{"formula": "Fe5Co6Al", "sg": "Immm", "xc": "DFT-r2SCAN", "bulk modulus K [GPa]": 201}
{"formula": "AcO4V", "sg": "P2_1/c, No. 14", "xc": "DFT-r2SCAN", "formation energy from the elements [eV/atom]": -3.32}
{"formula": "FeMn2", "sg": "I4/mmm, No. 139", "xc": "DFT-r2SCAN", "ρ [g cm⁻³]": 6.78, "signed distance to the hull of all other phases (positive above) [meV atom⁻¹]": 78, "cohesive energy E_c [eV/atom]": 3.63, "density of states at the Fermi level [per eV per atom]": 0.54}
{"formula": "Cs3Ti5O11", "sg": "P21/m", "xc": "DFT-r2SCAN", "remark": "the magnetic order is undecided", "largest atomic magnetic moment [μB]": 0.22, "saturation magnetization [T]": 0.02, "spin polarization ratio at the Fermi energy (absolute value) [%]": 66, "energetic preference for ferromagnetism over the lowest-lying alternative ordering [meV per magnetic atom]": -4}
{"formula": "MgO4Tl2", "sg": "P4_122, No. 91", "xc": "DFT-HSE06", "calculated bandgap energy [eV]": 1.10}
{"formula": "L21 Fe2SiTi", "xc": "DFT-PBEsol", "mean atomic volume [Å³/atom]": 11.1}
{"formula": "antiperovskite Fe3NPd", "xc": "DFT-r2SCAN", "largest atomic magnetic moment [μB]": 2.70, "saturation magnetization [T]": 1.80, "spin polarization ratio at the Fermi energy (absolute value) [%]": 80, "energetic preference for ferromagnetism over the lowest-lying alternative ordering [meV per magnetic atom]": 115}
{"formula": "Bi4CaO9", "sg": "P-3, No. 147", "xc": "r²SCAN+rVV10", "formation energy from the elements [eV/atom]": -1.31}
{"formula": "LiScHf3Te4Se4", "sg": "P3m1", "xc": "r²SCAN+rVV10", "ρ [g cm⁻³]": 6.65, "signed distance to the hull of all other phases (positive above) [meV atom⁻¹]": 28, "cohesive energy E_c [eV/atom]": 4.94}
{"formula": "In2O6W", "sg": "P321, No. 150", "xc": "DFT-r2SCAN", "ρ [g cm⁻³]": 7.66, "signed distance to the hull of all other phases (positive above) [meV atom⁻¹]": 4, "cohesive energy E_c [eV/atom]": 5.36}
{"formula": "B70Mg34Pb", "sg": "P6/m, No. 175", "xc": "a learned potential, on a structure that the potential relaxed and DFT didn't", "volume after relaxation with a machine-learning interatomic potential instead of DFT [Å³/atom]": 9.57, "E_f (MLIP energy and geometry, not DFT-relaxed) [eV/atom]": -0.131, "MLIP energy above competing phases (MLIP-relaxed structure, no DFT relaxation) [meV atom⁻¹]": 34}
{"formula": "Ti3MoAl2", "sg": "P-3m1", "xc": "DFT-r2SCAN", "magnetization M [Bohr magnetons per atom]": 0.00}
{"formula": "AlCaO6TiY", "sg": "Pc, No. 7", "xc": "DFT-r2SCAN", "bulk modulus K [GPa]": 203}
{"formula": "Se19Ta14Te7", "sg": "R3, No. 146", "xc": "DFT-r2SCAN", "largest atomic magnetic moment [μB]": 0.25, "saturation magnetization [T]": 0.00, "spin polarization ratio at the Fermi energy (absolute value) [%]": 0.00}
{"formula": "Ag8PbMg16CdGa6S32", "sg": "P-42m", "case": "carriers: electrons", "xc": "HSE06 with spin-orbit coupling where it matters, at 300 K", "m*_DOS,e (HSE06) [mₑ]": 1.31}
{"formula": "LaLi3N2(110) surface", "sg": "I-42d, No. 122", "xc": "DFT-r2SCAN", "ionization potential [eV]": 2.75}
{"formula": "Hf2Lu3N5", "sg": "I4/mmm, No. 139", "xc": "DFT-r2SCAN", "mean atomic volume [Å³/atom]": 12.4}
{"formula": "SmNiSn", "sg": "Pnma", "xc": "DFT-r2SCAN", "bulk modulus K [GPa]": 90}
{"formula": "F6N2O7S3", "sg": "P1, No. 1", "xc": "r²SCAN+rVV10", "stabilisation energy of the self-trapped hole relative to the delocalised hole [eV]": 0.13, "hole polaron level above the VBM [eV]": 0.64}
{"formula": "MgTe", "sg": "P63/mmc", "xc": "r²SCAN+rVV10", "signed distance to the hull of all other phases (positive above) [meV atom⁻¹]": 27}
{"formula": "As2Ca5Se6Sr2Zn2", "sg": "P-3m1, No. 164", "case": "neutral Se-site vacancy, Se-rich", "xc": "r²SCAN+rVV10", "formation energy [eV]": 5.18}
{"formula": "Cs6In37Li6Sc47Te96", "sg": "P-3m1, No. 164", "xc": "r²SCAN+rVV10", "ρ [g cm⁻³]": 5.52, "signed distance to the hull of all other phases (positive above) [meV atom⁻¹]": 57, "cohesive energy E_c [eV/atom]": 3.93, "density of states at the Fermi level [per eV per atom]": 0.04}
{"formula": "AlMnMo2Si2Ti2", "sg": "I4/m, No. 87", "xc": "DFT-r2SCAN", "mean atomic volume [Å³/atom]": 14.5}
{"formula": "Hf2Pt2Ru5Zr4", "sg": "I4/mmm, No. 139", "xc": "DFT-r2SCAN", "mean atomic volume [Å³/atom]": 17.3}